DFT results

PH3 adsorbed on bare α-quartz SiO2(0001) with siloxane-bridge termination, coverage 0.70 per nm², intact
functional: r2SCAN+rVV10
shortest nonbonded distance from adsorbate P to surface O: 3.22 Å
largest change in P-H bond length on adsorption: -0.002 Å